- MoTi₃C₃N in Amm2: PBEsol bulk modulus 297 GPa
- Pb4SSeTe2 in P3m1: PBEsol volume 37 Å³ per atom
- rhombohedral perovskite CuLaO₃, under uniaxial strain of +2.4% in the [112̄0] direction, other dimensions fixed: HSE06 (remark: doubtful: the cells may differ in a second way, such as a distortion that only some of them made, so their differences needn't come from the stated change) density of states within about 0.2 eV of the Fermi level 0.104 states/eV per atom, energy relative to the unstrained cell -27.89 meV/atom, uniaxial stress, positive in tension -4.811 GPa
- YInSc₂N₄ in Cmmm: PBEsol formation energy -1.4 eV per atom
- LaZn2Ge2 in P-3m1: MACE-MPA-0 (machine-learned potential) (remark: doubtful: the cell is unstable against strain in DFT) elastic constant C11 108.2 GPa, elastic constant C12 33.82 GPa, elastic constant C13 34.98 GPa, elastic constant C33 114.0 GPa, elastic constant C44 -4.85 GPa
- GeTiO₄ in Cmmm, in the GeSiO₄ lattice: HSE06 theoretical band gap 3.3 eV
- AlGa₃N₄ in P3m1: r²SCAN lattice constant a 3.167 Å, lattice constant c 10.29 Å, density 5.426 g/cm³, mean distance to the nearest neighbour 1.925 Å, shortest distance from Al to its first shell of neighbours 1.890 Å, longest distance from Al to its first shell of neighbours 1.915 Å
- Mg₆Ca₃Sr₂Ba in C2/m: SevenNet-0 (machine-learned potential) formation energy 0.0 eV per atom
- CuNaC₂ in P4/mmm, -2% biaxial strain parallel to (110): PBEsol lowest optical phonon at the zone centre (negative if imaginary) 94.60 cm⁻¹
- AuCo₃Ca₂ in R3̄m, under biaxial strain of +2% in the (101̄0) plane, other dimensions fixed: LDA density of states within about 0.2 eV of the Fermi level 0.899 states/eV per atom, spin polarisation near the Fermi level -63.55 %, largest spin moment on one atom 1.406 μB
- V₃NbIr₄ in I4/mmm: r²SCAN formation energy -0.5 eV per atom
- Zn₂Hg₂Se₃Te in C2: PBE0 volume 27 Å³ per atom
- CaAg2Ge2 in I4/mmm: PBEsol lowest optical phonon at the zone centre (negative if imaginary) 65.78 cm⁻¹
- NaCdP in F-43m: SOGGA lowest optical phonon at the zone centre (negative if imaginary) 165.0 cm⁻¹
- LaTaNbRu3 in I4/mmm: AM05 (remark: doubtful: it includes the strain energy of another functional's geometry) formation energy -0.2 eV per atom
- Cu₂NiSc₃ in Cmmm, under an applied pressure of 2 GPa: PBEsol+DMFT theoretical band gap 0.0 eV
- cubic Na3Sb in Fm-3m, +1% uniaxial strain along [001]: LDA energy relative to the unstrained cell 0.075 meV/atom, uniaxial stress, positive in tension 0.094 GPa
- GaIn₃P₄ in Amm2: r²SCAN (remark: doubtful) mean electronic relative permittivity 9.050, long-wavelength refractive index (mean over directions) 3.008
- AuCa₂O₂Br in R3̄m: PBEsol theoretical smallest direct gap 2.788 eV
- GaTa₂ in P6₃/mmc: PET-OMat-S (machine-learned potential) volume 17 Å³ per atom
- 3R-WS₂ in R3m: PET-OMAD-S+D3(BJ) (machine-learned potential) lowest optical phonon at the zone centre (negative if imaginary) 290.6 cm⁻¹
- Al₄InPAs₄ in R3m, uniaxial strain ∥ [0001]: -1.5%: r²SCAN static dielectric constant 11
- Ba₄Se₃SI₄ in C2: PET-OMat-S (machine-learned potential) shear modulus (Hill average) 7.19 GPa, Young's modulus (Hill average) 19.17 GPa, highest zone-centre vibration of the computed cell 368.8 cm⁻¹, energy of mixing from BaSI and BaSeI in the C2/m structure 4.933 meV/atom, Poisson's ratio (Hill average) 0.333, longitudinal speed of sound in a polycrystal 2.526 km/s
- PdTlKCl₃Br in Pm: HSE06 theoretical band gap 2.8 eV